Computed values

| Formula | Symmetry | Method | ΔH_f [eV per atom] |
|---|---|---|---|
| CuGaSiTe₂Se₂ | C2 | r²SCAN+rVV10 | -0.36 |
| Zr₇ReB₁₆ | P6/mmm | r2SCAN meta-GGA | -0.90 |
| Ti4Ta2Ga3C4 | P-6m2 | r2SCAN meta-GGA | -0.80 |
| Li₂MgAl₂S₅ | P2₁ | r2SCAN meta-GGA | -1.50 |
| Rh₃Pd₂Be₃ | P4/mmm | DFT-LDA | -0.45 |
| Ru3Be | P63/mmc | r2SCAN meta-GGA | 0.09 |
| Zn₉C₈H₁₂Cl₁₈ | C2 | r2SCAN meta-GGA | -0.85 |
| TiCoBi | F4̄3m | r2SCAN meta-GGA | -0.27 |
| Ta₄Nb₃WSi₁₆ | P222 | r2SCAN meta-GGA | -0.42 |
| Ga₂Se₅ | C2/m | rev-vdW-DF2 | -0.38 |
| CdPtO₂(OH)₂ | C2/c | r²SCAN+rVV10 | -1.00 |
| (H₃O)HgF₃ | R3c | r²SCAN+rVV10 | -1.45 |
| ordered W₀.₇₅Mo₀.₂₅S₂ | P6̄m2 | HSE06+D3 | -0.93 |
| La₅RhS₄ | I4/m | r2SCAN meta-GGA | -2.07 |
| ZnPd7BrF15 | P1 | r²SCAN0 | -1.68 |
| PmNiSi₂ | Cmcm | r2SCAN meta-GGA | -0.87 |
| Mg₄MnO₅ | I4/m | r²SCAN+rVV10 | -2.81 |
| TlCdO(OH)₂F | P2₁ | HSE06+D3 | -1.21 |
| Se3O4 | P3121 | r²SCAN+rVV10 | -0.55 |
| LiZnSiO₃(OH) | P2₁ | r²SCAN+D4 | -2.21 |
| PtAl₇F₂₄ | C2/m | r²SCAN0 | -3.63 |
| ordered Sr₀.₅Ca₀.₅UO₄ | R3̄m | r2SCAN meta-GGA | -3.46 |
| LiZnSnSbO₆ | R3 | r²SCAN+rVV10 | -1.85 |
| RaSn2O5 | P-1 | HSE06 hybrid DFT | -1.95 |